First-principles data

alpha-Al2O3 (R-3c), Fe on Al's site, charge -1, spin 2, about C1 symmetry, nucleus: Al with 6 O at 1.86 to 1.98 Å, 3.43 Å from the atom with the most spin
functional: HSE06
²⁷Al quadrupolar coupling constant: -4.29 MHz
asymmetry of the EFG tensor: 0.39
Voronoi spin population of the atom: 0.003 electrons
s contribution to the site's PAW-sphere spin magnetisation: 0.001 electrons
p-orbital spin population in the atom's PAW sphere: 0.001 electrons
atomic d spin population ρd (PAW sphere): 0.001 electrons

wurtzite AlN (P6_3mc, hexagonal), As substituting for N, charge +1, spin 1/2, about C3v symmetry, nucleus: Al with 4 N at 1.88 to 1.90 Å, 3.61 Å from the atom with the most spin, mean of 6 alike
functional: PBEsol on HSE06 geometries
²⁷Al quadrupolar coupling constant: -1.87 MHz
Voronoi spin population of the atom: 0.000 electrons